First-principles data

- Cs3 In2 Sb3 (Cmcm): r2SCAN rigidity modulus 11 GPa, Young's modulus (Y) 26 GPa
- LiNiSn (P21/m): r2SCAN rigidity modulus 39 GPa, Young's modulus (Y) 101 GPa
- C1 La2 Si1 (I4̄2d): r2SCAN rigidity modulus 35 GPa, Young's modulus (Y) 88 GPa
- Bi1 Cs1 Mg1 (P6₃/mmc): r2SCAN+rVV10 rigidity modulus 14 GPa, Young's modulus (Y) 33 GPa
- In2 O5 Si2 (Fm3̄m): r2SCAN rigidity modulus 15 GPa, Young's modulus (Y) 40 GPa
- Cl6 K2 Pa1 (P2₁/c): r2SCAN+rVV10 rigidity modulus 4 GPa, Young's modulus (Y) 12 GPa
- La1 N5 Nb1 Ti3 (Pmmn): PBEsol rigidity modulus 126 GPa, Young's modulus (Y) 323 GPa
- N9 Re2 Sr1 W4 (Amm2): r2SCAN rigidity modulus 97 GPa, Young's modulus (Y) 247 GPa